Computed values

Q: What does r²SCAN+rVV10 give for Zn₃HgSe₄ [No. 121]?
A: The V/N is 24 Å3/atom.

Task: estimate the DFT-r2SCAN result for ScNiSb [F-43m].
Answer: ΔHf -0.4 eV per atom

Task: estimate the DFT-r2SCAN result for Mn₂₃Ta₆ [No. 225].
Answer: maximum local magnetic moment 3.26 μ_B, magnetization 0.72 T and abs(P(EF)) 25 %

Q: What does r²SCAN+rVV10 give for ZrSnW2N6 [P-3]?
A: The ΔHf is -0.6 eV per atom.